Simulation summary

- Tl4CeSe4 in C2/m: r2SCAN+rVV10 shifted to the HSE06 gap long-wavelength index of refraction 3.01, optical dielectric constant 9.08, n(589 nm) 3.72, birefringence Δn at long wavelengths 0.039, double refraction for 589 nm light 0.261, lowest photon energy with direct absorption coefficient α_dir ≥ 1 μm⁻¹ 1.68 eV
- Cs3Bi2PuTe6 in C2/m: r2SCAN+rVV10 shifted to the HSE06 gap long-wavelength index of refraction 2.69, optical dielectric constant 7.24, n(589 nm) 2.97, birefringence Δn at long wavelengths 0.217, double refraction for 589 nm light 0.336, lowest photon energy with direct absorption coefficient α_dir ≥ 1 μm⁻¹ 2.38 eV
- ZnFe2Cl8 in C2/m: r2SCAN+U+rVV10 shifted to the HSE06 gap long-wavelength index of refraction 1.87, optical dielectric constant 3.50, n(589 nm) 1.95, birefringence Δn at long wavelengths 0.140, double refraction for 589 nm light 0.181, Abbe number V_d 14
- LaAsS3 in Pna21: r2SCAN shifted to the HSE06 gap long-wavelength index of refraction 2.84, optical dielectric constant 8.07, n(589 nm) 3.26, birefringence Δn at long wavelengths 0.061, double refraction for 589 nm light 0.097, lowest photon energy with direct absorption coefficient α_dir ≥ 1 μm⁻¹ 1.89 eV